Computed values

Task: estimate the LDA result for a neutral hafnium-site vacancy in hafnium indium carbide MAX phase in P6$_{3}$/mmc, no. 194 (32-atom cell).
Answer: density of states N(E) averaged over approximately E$_{F}$ ± 0.4 eV 0.431 states/eV per atom

Task: estimate the r2SCAN result for iron substituting for vanadium in B6 Ta2 V1 in R$\bar{3}$m, no. 166 (1 in 4).
Answer: density of states N(E) averaged over approximately E$_{F}$ ± 0.4 eV 0.328 states/eV per atom and largest on-site spin moment 3.044 Bohr magnetons